Calculated properties

An In atom (bonded to 6 O; 3.62 Å from the defect) at interstitial H (charge -1; as H on metal; nearest metals Ga at 1.7 Å, Zn at 1.8 Å, Ga at 2.5 Å, In at 2.9 Å and In at 3.2 Å) in InGaZnO₄ (amorphous, quench rate = 3 K/ps) was studied in r2SCAN (remark: not checked against measurements; a learned potential made the glass; usually not the lowest form at this charge; without the cell's charged background, about 0.2 eV higher per unit of positive charge; with the core hole its sign may differ), where its initial-state In 1s binding-energy shift (relative to its element's mean in the defect-free film) equals -0.12 eV and its initial-state In 1s binding-energy shift (relative to the same atom without the defect) equals 0.07 eV.

An In atom (bonded to 5 O and 1 H; to 6 O without the defect; 2.16 Å from the defect) at an O vacancy holding two H (charge 0; as two H on metals; the missing O was bonded to 4 In; nearest metals In at 2.1 Å, In at 2.2 Å, In at 2.6 Å, In at 2.6 Å and In at 3.3 Å) in amorphous In-Ga-Zn-O (In:Ga:Zn = 4:2:3) was studied in r2SCAN (remark: not checked against measurements; a learned potential made the glass; with the core hole its sign may differ), where its initial-state In 1s binding-energy shift (relative to its element's mean in the defect-free film) equals -0.31 eV and its initial-state In 1s binding-energy shift (relative to the same atom without the defect) equals 0.43 eV.